First-principles data

Compound, Space group, Case, Functional, Remark, Result
amorphous InGaZnO4 with 6.9 OH per nm², -, "band of the antisymmetric deformation of CH3 bonded to Al (2 modes per cell) at the reacting site before the step O-AlMe(OiPr)* + H2O → O-Al(OH)(OiPr)* + CH4 (earlier: AlMe2(OiPr) monomer binds at O-H and loses Me as CH4), 1.2 nm² cell", GGA-PBEsol, "such values missed their lab check in r2SCAN+rVV10; one small patch, and a learned potential made the glass", intensity-weighted band center in the harmonic approximation 1376 cm^-1
SiH3CH3* → SiH2CH3* + H* on the Ni-terminated (100) surface of δ-Ni2Si (b < a < c setting) with 2.9 PF3/nm² preadsorbed, -, surface cell area 1.05 nm², harmonic transition-state theory on RPBE//rev-vdW-DF2, "the layer rearranges into a higher form than its reference, and a lower one may exist", "log₁₀(k_−1/s⁻¹), reverse step, per site with θ = 1 for each reacting adsorbate, T = 300 °C 7.3; log10 γ (reaction probability per gas-phase collision with the surface, no blocking by the layer, 300 °C) -0.3"
atomic F on the Mo(111) surface, -, "1.9 F atoms/nm², most stable site", rev-vdW-DF2, -, "F vibrational frequency (lowest of three modes, frozen lattice) 112 cm^-1; middle of the three vibrational frequencies of F (host atoms fixed) 198 cm^-1; F vibrational frequency (highest of three modes, frozen lattice) 388 cm^-1"
barium tin oxide (BaSnO3), "Pm-3m, #221", "(110)-oriented surface, cubic perovskite, 17.5 Å slab, stepped surface, 5.84 × 8.27 Å surface cell, O atom 1.24 Å below the outermost atom", r2SCAN meta-GGA, may depend on the slab's thickness, Bader charge -1.35 e; closest O-Sn contact 2.075 Å